Computed values

r²SCAN+rVV10 gives the reaction Ru(EtCp)2 → C14H17Ru* + H* (by C-H scission; Ru(EtCp)2 = bis(ethylcyclopentadienyl)ruthenium) at a full inhibitor layer of aniline (bound by aniline → C6H6N* + ½ H2; 2.7 per nm²) on clean W(110) (cell footprint 1.48 nm²) (remark: the inhibitors move aside, over an unknown barrier) a QTAIM charge of the reacting W atom at the transition state of 0.40 e, a QTAIM charge of the reacting C atom at the transition state of -0.44 e and a QTAIM charge of the reacting H atom at the transition state of -0.12 e.